Ti₄Pt₄GeSi₃ (space group I4̄2m) by r2SCAN (remark: doubtful) -> average electron effective mass 0.56 m0
K₃MoO₃F₃ (space group R3) by MVS -> average electron effective mass 3.43 m0